1. GaAlS2Se (space group Cm, #8), V_S[0] center (2-fold site), 30-atom cell, from the pure elements: DFT-PBEsol ΔEf 1.85 eV
2. IrRh2Al3 (space group P4/mmm, #123), V_Ir[0] center, 24-atom cell, from the pure elements: LAK (remark: doubtful: it includes the strain energy of another functional's geometry) ΔEf 2.03 eV
3. FrLiHgS2 (space group I-4m2, #119), V_Li[0] center, 25-atom cell, from the pure elements: DFT-HSE06 (remark: doubtful: it includes the strain energy of another functional's geometry) ΔEf 3.49 eV
4. Y3Sc3IrTe2 (space group P31m, #157), N_i[0] center, 27-atom cell, from the pure elements: r2SCAN+SOC (remark: doubtful: it includes the strain energy of another functional's geometry) ΔEf -2.79 eV
5. Ti3VTe8 (space group R-3m), neutral Te-on-Ti antisite, 24-atom cell, from the pure elements: rVV10 ΔEf 3.20 eV
6. TiNbAlC (space group P-3m1), neutral Ti interstitial, 32-atom cell, from the pure elements: DFT-PBEsol ΔEf 3.10 eV
7. Ru7CoAl8 (space group Cmmm, #65), V_Al[0] center (next to 8 Ru), 32-atom cell, from the pure elements: SevenNet-0 (machine-learned potential) ΔEf 4.50 eV
8. Au5Ag3In6Sn2 (space group Pmm2), neutral Sn vacancy (next to 1 Ag and 6 Au), 32-atom cell, from the pure elements: DFT-HSE06 (remark: doubtful: it includes the strain energy of another functional's geometry) ΔEf 1.00 eV
9. Mg9In2Sn (space group P4/mmm, #123), V_Mg[0] center (site 2 of 4), 24-atom cell, from the pure elements: PET-OMAD-S (machine-learned potential) ΔEf 0.68 eV
10. TaNb3C2 (space group Pmn21), neutral C vacancy (next to 4 Nb and 2 Ta), 24-atom cell, from the pure elements: mBEEF (remark: doubtful: it includes the strain energy of another functional's geometry) ΔEf 3.21 eV
11. ordered Cd0.75Zn0.25S0.75Se0.25 (space group Amm2, #38), S_Se[0] center, 32-atom cell, from the pure elements: PET-OMAD-S+D3(BJ) (machine-learned potential) ΔEf -0.52 eV
12. In2AlTe4 (space group I-42m, #121), V_Te[0] center, 28-atom cell, from the pure elements: DFT-HSE06 (remark: doubtful: it includes the strain energy of another functional's geometry) ΔEf 0.87 eV
13. Ga2Al5As7 (space group R3m), neutral Al-on-Ga antisite (site 1 of 2), 42-atom cell, from the pure elements: AM05 (remark: doubtful: it includes the strain energy of another functional's geometry) ΔEf -0.13 eV
14. ordered Hf0.25Zr0.75Zn2 (space group P3m1, #156), V_Zr[0] center (next to 1 Hf, 12 Zn and 3 Zr), 36-atom cell, from the pure elements: DFT-PBEsol ΔEf 1.88 eV
15. Cu4Ga3AlO8 (space group P2/m), neutral Al-on-Ga antisite (site 2 of 3), 32-atom cell, from the pure elements: DFT-r2SCAN ΔEf -3.02 eV
16. BaIn2S2Se2 (space group Cccm), neutral Se vacancy, 28-atom cell, from the pure elements: optB88-vdW (remark: doubtful: it includes the strain energy of another functional's geometry) ΔEf 2.38 eV
17. Mg3Pd2Ag3 (space group P-62m), neutral Ag vacancy, 24-atom cell, from the pure elements: MS-B86bl (remark: doubtful: it includes the strain energy of another functional's geometry) ΔEf 1.02 eV
18. CdZnSeTe (space group P1), neutral Zn vacancy (site 2 of 4), 32-atom cell, from the pure elements: r2SCAN+D3(BJ)-ATM (remark: doubtful: it includes the strain energy of another functional's geometry) ΔEf 3.16 eV
19. FePd3 (space group I4/mmm, #139), V_Pd[0] center (site 1 of 2), 32-atom cell, Fe-rich: MACE-MPA-0 (machine-learned potential) ΔEf 1.05 eV
20. ordered Ge0.75Si0.25 (space group I-42d, #122), V_Si[0] center, 64-atom cell, Ge-rich: DFT-PBEsol (remark: doubtful) ΔEf 2.19 eV
21. YB (space group R-3m, #166), Y_i[0] center, 28-atom cell, B-rich: DFT-r2SCAN ΔEf 5.33 eV
22. Y2H2ClI3 (space group P3m1, #156), I_Cl[0] center, 32-atom cell, from the pure elements: r2SCAN+D3(BJ) ΔEf 1.03 eV
23. MgCd2SnO4 (space group Amm2, #38), Cd_Mg[0] center, 32-atom cell, from the pure elements: MS1 (remark: doubtful: it includes the strain energy of another functional's geometry) ΔEf 3.68 eV
24. TiNb2Ru6Al3 (space group I4/mmm), neutral Ru vacancy (next to 4 Al and 4 Nb), 24-atom cell, from the pure elements: GAM (remark: doubtful: it includes the strain energy of another functional's geometry) ΔEf 3.69 eV